r²SCAN+D3(BJ) gives monoclinic Ga2Sc2Se3Te3 (No. 10) a density of states within about 0.2 eV of the Fermi level of 0.172 states/eV per atom, a shear modulus (Hill average) of 19.41 GPa, a Young's modulus (Hill average) of 48.31 GPa and a Poisson's ratio (Hill average) of 0.244.
SCAN+rVV10 gives tetragonal diplatinum silicide (No. 139) a density of states within about 0.2 eV of the Fermi level of 0.238 states/eV per atom and a mean Fermi velocity of 10.54 10⁵ m/s.
LDA gives Ag3InSnBi (R3) (remark: doubtful) a density of states within about 0.2 eV of the Fermi level of 0.311 states/eV per atom.
vdW-DF gives Fe7Ir (I4/mmm) a density of states within about 0.2 eV of the Fermi level of 0.852 states/eV per atom, a spin polarisation near the Fermi level of 31.64 % and a largest spin moment on one atom of 2.453 μB.
PBEsol predicts that cubic columbium (No. 223) has a density of states within about 0.2 eV of the Fermi level of 1.442 states/eV per atom.
r2SCAN predicts that rhombohedral Au5Sn (No. 155) (-4.5% equibiaxial strain in (11-20)) has a density of states within about 0.2 eV of the Fermi level of 0.287 states/eV per atom.
WC gives hexagonal dihafnium sulfide (No. 194) (+0.75% shear, axes [0001] and [11-20]) a density of states within about 0.2 eV of the Fermi level of 0.472 states/eV per atom.
r2SCAN predicts that orthorhombic FePdNi (No. 38) has a density of states within about 0.2 eV of the Fermi level of 0.684 states/eV per atom, a spin polarisation near the Fermi level of -59.97 % and a largest spin moment on one atom of 3.169 μB.
HSE06 gives orthorhombic Pb3SeTe2 (No. 65) a density of states within about 0.2 eV of the Fermi level of 0.261 states/eV per atom.
r2SCAN gives tetragonal LaAu2Li2 (No. 139) (+1.6% (001) biaxial strain, out-of-plane dimension fixed) a density of states within about 0.2 eV of the Fermi level of 0.464 states/eV per atom, an energy relative to the unstrained cell of 4.140 meV/atom and a mean in-plane stress, positive in tension of 1.903 GPa.
PBEsol predicts that hexagonal BaCo2Ge (No. 194) has a density of states within about 0.2 eV of the Fermi level of 1.346 states/eV per atom, a spin polarisation near the Fermi level of -38.98 %, a largest spin moment on one atom of 1.172 μB, a magnetocrystalline anisotropy (positive for an easy axis) of -0.181 meV/atom, a magnetocrystalline anisotropy per volume (positive for an easy axis) of -1.419 MJ/m³ and an orbital moment of the most magnetic element of 0.048 μB.
PBEsol predicts that RuPd2NiSi4 (Pm) (+1% uniaxial strain along [010], other dimensions held) has a density of states within about 0.2 eV of the Fermi level of 0.244 states/eV per atom, an energy relative to the unstrained cell of 0.926 meV/atom and a uniaxial stress, positive in tension of 2.105 GPa.
LDA gives orthorhombic MnNF (No. 31) (at 8 gigapascals) a density of states within about 0.2 eV of the Fermi level of 0.482 states/eV per atom and a largest spin moment on one atom of 1.733 μB.
mBEEF predicts that trigonal VTaCS2 (No. 156) has a density of states within about 0.2 eV of the Fermi level of 0.304 states/eV per atom.
r2SCAN gives tetragonal Sc5Sb4Se (No. 87) (under uniaxial strain of +1.5% in the [100] direction, other dimensions fixed) a density of states within about 0.2 eV of the Fermi level of 0.265 states/eV per atom, an energy relative to the unstrained cell of 2.400 meV/atom and a uniaxial stress, positive in tension of 2.116 GPa.
r²SCAN+rVV10 gives C49 TiSi2 (Cmcm) a density of states within about 0.2 eV of the Fermi level of 0.247 states/eV per atom.